compound  space group  method  formation energy [eV/atom]  expt.
orthorhombic InSe  Iba2  vdW-DF3-opt2  -0.41  InSe (phase not stated): formation enthalpy = -28.2 kcal/mol (298 K, combustion calorimetry)
orthorhombic Li₂NiO₆Te  Fdd2  r2SCAN+U  -1.43  -
triclinic BrGdO₄W  P-1  r2SCAN+rVV10  -2.73  -
Li3CuFe4O12  Immm  r2SCAN  -1.38  -
orthorhombic K₂O₂Pt  Immm  r2SCAN+rVV10  -1.24  -
trigonal CdPb₂Sr₃  P-3m1  r2SCAN  -0.60  -
monoclinic CdHg₂Te₄Tl₂  C2/c  r2SCAN+rVV10  -0.31  -
rhombohedral AuMgS₃Sc  R3m  r2SCAN+rVV10  -1.44  -
hexagonal CsFeO₂  P6₃mc  r2SCAN+U  -1.76  -
cubic LiRhSnZr  F-43m  r2SCAN  -0.83  -
orthorhombic NaSbSr  Pnma  r2SCAN  -1.03  -
monoclinic Fe₃Na₄O₇  C2  r2SCAN+U  -1.51  -
tetragonal AlAu₄Hf₅  P4/n  PBE  -0.47  -
monoclinic CdF₄V  P2/c  r2SCAN  -2.73  -
monoclinic CoLa₂O₆Ru  P2₁/c  r2SCAN+U  -2.60  -
CCl₂Ti₂ MXene  -  rev-vdW-DF2  -1.54  -